Calculated properties

When ZrTiNb2N4 (space group Pmmm) is calculated with DFT (PBEsol), the calculated energy band gap is 0.0 eV. When Ga2 Mg1 Se4 (space group Fd-3m) is calculated with HSE06 hybrid DFT, the volume per atom is 23 Å³ per atom. When Ag1 F4 Sr1 (space group I4/mcm) (lattice parameters set to CaAgF₄ values) is calculated with DFT (PBEsol), the minimum optical phonon frequency ω_min at the Γ point (imaginary modes negative) is 67.07 cm-1. We ran HSE06 hybrid DFT on PdAgN2 (space group R-3m) and found that its formation energy per atom is 1.3 eV/atom. We ran DFT-LDA on As1 Rh1 (space group P6₃/mmc) (lattice parameters set to RhSb values) and found that its average DOS within approximately ±0.2 eV of the Fermi level is 0.718 states/eV per atom and its average vF is 5.344 10⁵ m/s. We ran WC on Ba2 Mn1 O6 Te1 (space group Fm-3m) (remark: not the ground state) and found that its net magnetization is 0.5 μ_B/atom. When F4 Na2 O2 W1 (space group C2/m) is calculated with vdW-DF2, the minimum optical phonon frequency ω_min at the Γ point (imaginary modes negative) is -95.81 cm-1. We ran HSE06 hybrid DFT on CdMg3Te4 (space group Pmm2) and found that its formation energy per atom is -0.9 eV/atom. When Fe4 Pt5 (space group I4/mmm) is calculated with MACE-MPA-0 (machine-learned potential), the minimum optical phonon frequency ω_min at the Γ point (imaginary modes negative) is 66.80 cm-1. We ran DFT (PBEsol) on Al1 Cu1 Te2 (space group R3m) (+4.5% uniaxial deformation along [1-100], cell otherwise fixed) and found that its minimum optical phonon frequency ω_min at the Γ point (imaginary modes negative) is 40.30 cm-1. When Al3 Hg3 O2 S1 Sb3 (space group Cm) is calculated with SevenNet-l3i5 (machine-learned potential), the B0 is 40 GPa. When Cu2 I4 Ni1 (space group I-42m) is calculated with r2SCAN meta-GGA, the volume per atom is 30 Å³ per atom.